Simulation summary

When a (110)-oriented tetragonal Hf$_{5}$Co$_{4}$Zn surface in P4/mmm (4.4-Å-thick slab) is calculated with PBEsol+DMFT, the largest long-lived d-shell local moment in the paramagnetic state is 0.111 μB, the instantaneous d-shell moment (maximum over sites) is 1.436 μB and the quasi-particle mass in units of the bare band mass is 1.131.

We ran PBEsol+DMFT on a substitutional Bi impurity at the Ta site in tetragonal Hf$_{3}$TaMn$_{4}$ in P4/mmm (1 out of 4) and found that its largest long-lived d-shell local moment in the paramagnetic state is 0.623 μB and its instantaneous d-shell moment (maximum over sites) is 1.994 μB.

We ran PBEsol+DMFT on a neutral vacancy on the Fe sublattice (12-fold site) in cubic Fe$_{7}$GaN$_{2}$ in Fm-3m (40-atom supercell) and found that its largest long-lived d-shell local moment in the paramagnetic state is 2.727 μB and its instantaneous d-shell moment (maximum over sites) is 2.901 μB.

When a substitutional Cd impurity at the Nb site (site 3 of 3) in tetragonal BaNb$_{7}$O$_{9}$ in P4/mmm (14.3% Cd doping) is calculated with PBEsol+DMFT, the largest long-lived d-shell local moment in the paramagnetic state is 0.185 μB and the instantaneous d-shell moment (maximum over sites) is 1.591 μB.